{"formula": "N2OZr2 (100) surface", "sg": "No. 139", "case": "12.0 Å film", "xc": "HISS", "calculated minimum direct band gap [eV]": 4.100}
{"formula": "F6Tl2Zr (10-10) surface", "sg": "No. 164", "case": "15.8 Å film", "xc": "HSE06", "calculated minimum direct band gap [eV]": 6.509}
{"formula": "Ga2Al3P5", "sg": "C2", "case": "(100) surface, 4.3 Å film", "xc": "GW (G0W0 from r2SCAN)", "calculated minimum direct band gap [eV]": 2.513}
{"formula": "black orthorhombic CsI3Pb", "xc": "HSE06", "calculated minimum direct band gap [eV]": 3.304}
{"formula": "β-MoO4Zn (001) surface", "case": "7.3 Å film", "xc": "HSE06", "calculated minimum direct band gap [eV]": 4.043, "measured": "bulk MoO4Zn (wolframite, P2/c): band gap 3.22 eV"}
{"formula": "CdHg2Se5Zn2 (010) surface", "sg": "No. 44", "case": "8.3 Å film", "xc": "HISS", "calculated minimum direct band gap [eV]": 1.999}
{"formula": "BaMgS2", "case": "(001) film, about 9 Å thick (on the ordered crystal's own axes), with Sr for the outermost Ba", "xc": "HISS", "calculated minimum direct band gap [eV]": 3.929}
{"formula": "Cd3S2Se (10-10) surface", "sg": "No. 186", "case": "3.6 Å film", "xc": "HSE06", "calculated minimum direct band gap [eV]": 2.792}